Calculated properties

compound; space group; system; method; result
Cu₉Sn₄Sr (001); I4/mcm; half a layer of Sr termination above 2 Cu; r2SCAN; outward displacement of the outermost Sr atoms relative to the slab centre -0.45 Å
monoclinic Ga₂O₃ (100); -; O termination above GaO; r2SCAN; outward displacement of the outermost O atoms relative to the slab centre -0.03 Å
TaNb2C3; C2/m; (10-1) surface, ending in TaNb2C3 over TaNb2C3; r2SCAN; "outward displacement of the outermost C atoms relative to the slab centre 0.05 Å; outward displacement of the outermost Nb atoms relative to the slab centre -0.13 Å; outward displacement of the outermost Ta atoms relative to the slab centre -0.14 Å"
Al₂BaGe₂ (101); I4/mmm; Ge termination above Al; r2SCAN; outward displacement of the outermost Ge atoms relative to the slab centre -0.03 Å